Computed values

monoclinic HfO2 [P21/c], vacancy of O next to interstitial H, charge -2, spin 1/2, on the O site with 4 Hf at a mean 2.20 Å, about C1 symmetry, nucleus: Hf with 6 O at 2.06 to 2.26 Å, 3.38 Å from the atom with the most spin / HSE06 (remark: hardly checked against measurements for such a metal; the orbital term is left out, and may be large; the isotropic part lacks core polarization) / ¹⁷⁷Hf HFC principal value Aii (lowest in magnitude): 75.1 MHz / principal component of A(¹⁷⁷Hf) with the second-largest magnitude: 80.4 MHz / ¹⁷⁷Hf HFC principal value Aii (greatest in magnitude): 97.8 MHz